DFT results

* Co1 Fe1 (R-3m), (11-20)-oriented surface, 5.0 Å thin film: PBE net magnetization 2.23 μ_B/atom
* Co1 Fe2, (001) slab, ~12 Å slab cut parallel to {110} of the cubic parent structure, with Mo occupying the outermost Fe sites: PBEsol net magnetization 1.36 μ_B/atom
* Co2 Fe3, (0001) slab, approx. thickness: 8 Å, orientation: {111} (parent cubic basis): PBE net magnetization 2.32 μ_B/atom
* Al2 Co1 Cu1 Ru2 (P2/m): LAK net magnetization 0.38 μ_B/atom
* Co1 Ge1 Ru1 Si1, (100) slab, roughly 14 angstroms thick, using the ordered phase's crystallographic axes, outermost germanium atoms replaced by lead: r2SCAN net magnetization 0.17 μ_B/atom
* Hf2 N5 Ti1 V1 Zr1 (Imm2): LAK net magnetization 0.02 μ_B/atom
* O6 Ru1 Sr2 Zr1 (P4/mmm): PBEsol (remark: doubtful) net magnetization 0.11 μ_B/atom
* L12 FePd3 (Pm-3m), (111)-oriented surface, 9.0 Å thin film: r2SCAN net magnetization 1.09 μ_B/atom
* Be3 Co1 Mn1 Zn3 (P-4m2): PBE net magnetization 0.25 μ_B/atom
* Mg1 O2 Zn1, (11-20) slab, ~8 Å slab cut parallel to {110} of the cubic parent structure, with Cu occupying the outermost Zn sites: PBE+D3(BJ) net magnetization 0.10 μ_B/atom
* Ga1 Mn1 Ni2 (I4/mmm): PBEsol net magnetization 1.01 μ_B/atom; vs experiment: Ga1 Mn1 Ni2 (Fm-3m): saturation moment per atom 1.05 μB
* CdCl2-type NiI2 (R-3m), sheet, 4 layers: PBE+D3(BJ) (remark: not the ground state) net magnetization 0.67 μ_B/atom
* rock-salt chromium nitride: WC (remark: not the ground state) net magnetization 1.08 μ_B/atom
* Co1 Pt1, (11-20) slab, approx. thickness: 8 Å, orientation: {110} (parent cubic basis): PBEsol net magnetization 1.15 μ_B/atom
* Cu1 Ni1, (11-20) slab, ~7 Å slab cut parallel to {110} of the cubic parent structure, with Ru occupying the outermost Cu sites: r2SCAN net magnetization 0.73 μ_B/atom
* Fe2 Mn2 Ni7 Pt5 (P2): PBEsol net magnetization 1.17 μ_B/atom
* Co1 Ni1 Si2 (Pmm2): PBE net magnetization 0.09 μ_B/atom
* Al1 Co2 Fe1 (P4/mmm): LDA net magnetization 1.15 μ_B/atom; vs experiment: Al1 Co2 Fe1 (L2_1, Fm-3m): saturation moment per atom 1.32 μB (4 K)
* tetrataenite (NiFe), (101)-oriented surface, 16.5 Å thin film: PBE net magnetization 1.66 μ_B/atom
* PtFeCo3Ni3 (C2/m): revPBE net magnetization 1.25 μ_B/atom
* O4 Ru1 Ti1 (Cmmm): PBEsol+U net magnetization 0.18 μ_B/atom
* Mn3 Sn1 (P6_3/mmc), (0001)-oriented surface, 6.4 Å thin film: r2SCAN net magnetization 2.45 μ_B/atom
* Ga1 Gd1 Mg1 (P-62m), (10-10)-oriented surface, 18.8 Å thin film: PBEsol net magnetization 2.41 μ_B/atom
* Fe1 Ni3 (I4/mmm): PBE net magnetization 1.16 μ_B/atom; vs experiment: Fe1 Ni3 (Cu3Au type, Pm-3m): saturation moment per atom 1.2 μB (0 K, ordered state)